We ran DFT (r2SCAN) on tetragonal ZnTaZr₂ [#123] and found that its average interband contribution to Im(ε) in the 800–2500 nm range is 33.

We ran DFT (r2SCAN) on monoclinic Y₆Ge₂Se₃S [#12] and found that its average interband contribution to Im(ε) in the 800–2500 nm range is 3.7.

We ran DFT (r2SCAN) on tetragonal AlInHf₂ [#123] and found that its average interband contribution to Im(ε) in the 800–2500 nm range is 20.

We ran DFT (r2SCAN) on cubic ZnAuMgLa [#216] and found that its average interband contribution to Im(ε) in the 800–2500 nm range is 40.